Simulation summary

With r²SCAN, we obtain for Sr3Ti2RuO9 [P-3m1] a lattice constant a of 5.531 Å and a lattice constant c of 6.780 Å.

Calculations on Hg_Cu (site 1 of 2) in tetragonal Cu3AsS4 [I-42m] (substitution level 1/15) with r²SCAN yield a lattice constant a of 5.326 Å, a lattice constant c of 10.51 Å, a mean distance from the doped site to its 4 nearest neighbours of 2.549 Å and a change in volume per atom of 2.797 %.

With HSE, we obtain for Pb4SnSe2Te3 [Imm2] a lattice constant a of 4.478 Å, a lattice constant b of 6.384 Å and a lattice constant c of 22.48 Å.

With GGA-PBEsol, we obtain for a sheet of Sc2CF2 a lattice constant a of 3.246 Å and a height between the outermost atoms of 4.780 Å.

Calculations on a sheet of AlNi5Se2 with r²SCAN yield a lattice constant a of 3.545 Å and a height between the outermost atoms of 6.495 Å.

Calculations on P_Se in trigonal Zn7CdS7Se [P3m1] (substitution level 1/4) with r²SCAN yield a lattice constant a of 3.848 Å, a lattice constant c of 25.55 Å, a mean distance from the doped site to its 4 nearest neighbours of 2.433 Å and a change in volume per atom of -0.485 %.

Calculations on Co5Cu2 [Immm] with r²SCAN yield a lattice constant a of 2.471 Å, a lattice constant b of 3.590 Å, a lattice constant c of 17.34 Å, a density of 9.104 g/cm³, a mean distance to the nearest neighbour of 2.459 Å and a shortest distance between two atoms of 2.441 Å.

With r²SCAN, we obtain for Te substituting for Se (4-fold site) in CuBiSe2 [Pnma] (1 in 16) a lattice constant a of 6.572 Å, a lattice constant b of 4.120 Å, a lattice constant c of 15.03 Å, a mean distance from the doped site to its 2 nearest neighbours of 2.571 Å and a change in volume per atom of 1.223 %.